Calculated properties

Compound	System	Functional	Remark	Result
entrance-channel complex of the protolysis RhCl(PF3)2(g) + CH3CH(CH3)OH(g) → Rh(CH3CH(CH3)O)(PF3)2(g) + HCl(g)	spin multiplicity 1	ωB97X-D3(BJ)	-	Rh-Cl bond length (bond that breaks during the reaction) 2.33 Å; Mayer bond order for the rhodium–chlorine bond that undergoes cleavage in the reaction 0.72; H-O bond length (bond that breaks during the reaction) 0.98 Å; Mayer bond order for the hydrogen–oxygen bond that undergoes cleavage in the reaction 0.90; Rh-O internuclear distance for the bond formed in going from reactants to products 2.15 Å; Rh-O Mayer bond order (bond formed by the reaction) 0.32
the gas-phase protolysis RhCl3 + PH3 → Rh(PH2)Cl2 + HCl	-	ωB97X-D3(BJ)	a ground state's spin is unsure	d(Rh-Cl) for the reacting bond of reactant 1 2.16 Å; Mayer bond order (MBO) of the reactive Rh–Cl bond in the first reactant 1.09; Hirshfeld atomic charge on rhodium in reactant 1 0.47 e